| compound | symmetry | functional | remark | result |
|---|---|---|---|---|
| ZrNbCo4 | F-43m | r²SCAN | - | largest site-resolved magnetic moment 1.50 Bohr magnetons; magnetization 0.77 T; abs(P(EF)) 39 %; E(lowest non-FM order) − E(FM) 22 meV per magnetic atom |
| Zn2Mn3O8 | P63mc | HSE | the magnetic order is undecided | largest site-resolved magnetic moment 2.59 Bohr magnetons; magnetization 0.79 T; E(lowest non-FM order) − E(FM) 0.0 meV per magnetic atom |
| Cu2PS4 | I-4 | r²SCAN | - | largest site-resolved magnetic moment 0.19 Bohr magnetons; magnetization 0.07 T; abs(P(EF)) 53 %; E(lowest non-FM order) − E(FM) 7 meV per magnetic atom |
| Sr7W16SbO48 | P1 | r2SCAN+U | the magnetic order is undecided | largest site-resolved magnetic moment 0.84 Bohr magnetons; magnetization 0.19 T; E(lowest non-FM order) − E(FM) 0.0 meV per magnetic atom |
| BaCaGdNbO6 | P222 | r²SCAN | the magnetic order is undecided | largest site-resolved magnetic moment 6.83 Bohr magnetons; magnetization 0.56 T; E(lowest non-FM order) − E(FM) 0.0 meV per magnetic atom |
| BiI3-type VBr3 | - | r2SCAN+rVV10 | the magnetic order is undecided | largest site-resolved magnetic moment 1.82 Bohr magnetons; magnetization 0.00 T; E(lowest non-FM order) − E(FM) -1 meV per magnetic atom |
| FeNbO4 | C2/m | r²SCAN | - | largest site-resolved magnetic moment 3.81 Bohr magnetons; magnetization 0.00 T; E(lowest non-FM order) − E(FM) -127 meV per magnetic atom |
| CuMnInSe3 | Cm | r2SCAN+rVV10 | - | largest site-resolved magnetic moment 4.21 Bohr magnetons; magnetization 0.00 T; E(lowest non-FM order) − E(FM) -43 meV per magnetic atom |
| Y5In2O | Pnma | r²SCAN | the magnetic order is undecided | largest site-resolved magnetic moment 0.10 Bohr magnetons; magnetization 0.06 T; abs(P(EF)) 0.00 % |
| TiTa2Nb2 | I4/mmm | r²SCAN | - | largest site-resolved magnetic moment 0.85 Bohr magnetons; magnetization 0.00 T; abs(P(EF)) 0.00 %; E(lowest non-FM order) − E(FM) -32 meV per magnetic atom |
| HgV4O10 | C2/m | r²SCAN | the magnetic order is undecided | largest site-resolved magnetic moment 0.34 Bohr magnetons; magnetization 0.06 T; abs(P(EF)) 100 %; E(lowest non-FM order) − E(FM) 0.0 meV per magnetic atom |
| EuOBr | P4/nmm | r2SCAN+rVV10 | the magnetic order is undecided | largest site-resolved magnetic moment 5.99 Bohr magnetons; magnetization 1.14 T; abs(P(EF)) 100 %; E(lowest non-FM order) − E(FM) 1 meV per magnetic atom |